Computed values

| compound | system | method | remark | energy of the equally strained crystal that it was cut from relative to the bulk monoclinic (P21/c) phase without strain [meV per cation] |
|---|---|---|---|---|
| free-standing (101) slab of polar orthorhombic (Pca21) ZrO$_2$ with 8 cation layers | polar axis c, at +1.5% biaxial strain, bare | LDA on r²SCAN+rVV10 geometries | not checked against measurements | 77.5 |
| t-Hf$_{0.5}$Zr$_{0.5}$O$_2$ (101) slab in vacuum (P42/nmc, 5 cation layers) | indexed on a 3.6 × 3.6 × 5.2 Å cell, Hf and Zr in alternate planes, at +3% biaxial strain, bare | PBEsol on r²SCAN+rVV10 geometries | not checked against measurements | 148.3 |